single Mo-for-Ru substitution 2.1 Å under the mixed Al–Ru termination of RuAl(110) | rev-vdW-DF2 | z(Mo) − z(top atoms of clean surface) -1.72 angstrom | off-site displacement of Mo 0.39 angstrom | shortest d(Mo–Ru) 2.42 angstrom | shortest d(Mo–Al) 2.73 angstrom | Bader effective charge of Mo 0.04 e | maximum host-atom displacement 0.46 angstrom